With DFT-PBEsol, we obtain for step B, running along a close-packed row and exposing a triangular microfacet, on the nitrogen-terminated (111) surface of titanium nitride (space group Fm-3m) (unreconstructed single-layer step, vicinal (332) surface, terrace width 13.8 Å, second most stable edge termination in PBEsol at mid-range chemical potentials, lowest-coordinated atom N (CN 2), 0.33 excess N atoms per period relative to bulk and terraces) (remark: such dipoles came out smaller than the few measured ones) a step dipole moment per period (positive if it lowers the work function) of -0.115 D.
Calculations on the [1-11] step on the (110) surface of tantalum (space group Im-3m) (unreconstructed, monatomic step, from vicinal (3 2 -1), terrace width 6.7 Å) with RPBE on rescaled PBEsol geometries (remark: such dipoles came out smaller than the few measured ones) yield a step dipole moment per period (positive if it lowers the work function) of 0.345 D.
With LDA on rescaled PBEsol geometries, we obtain for the step along [1-10] on the (110) surface of MoSi2 (C11b structure, unreconstructed, one layer high, from the vicinal (1 1 -1) surface with terraces 7.8 Å wide, second lowest-energy edge termination in PBEsol at midway chemical potentials, whose least coordinated atom is Si with 5 neighbours, stoichiometric) (remark: such dipoles came out smaller than the few measured ones) a step dipole moment per period (positive if it lowers the work function) of -0.248 D.
With r2SCAN+rVV10 on rescaled PBEsol geometries, we obtain for the [011] step on the (100) surface of iridium (space group Fm-3m) (unreconstructed, monatomic step, from vicinal (3 -1 1), terrace width 4.1 Å) (remark: such dipoles came out smaller than the few measured ones) a step dipole moment per period (positive if it lowers the work function) of 0.109 D.